{"compound": "Sc5Co4Pd (110)", "space_group": "P4/mmm", "system": "8.7 Å slab", "method": "HSE06", "theoretical bandgap energy [eV]": 0.00}